DFT results

Sn4Ni3 (space group C2/m, no. 12), -3.6% [100] uniaxial strain
functional: PBEsol
energy relative to the unstrained cell: 11.52 meV/atom
uniaxial stress, positive in tension: -5.661 GPa

Co3Ru3MoTa (space group P-4m2, no. 115), +2.25% [100]/[001] shear strain
functional: PET-OMat-S (machine-learned potential)
energy relative to the unstrained cell: 3.428 meV/atom
shear stress: 3.667 GPa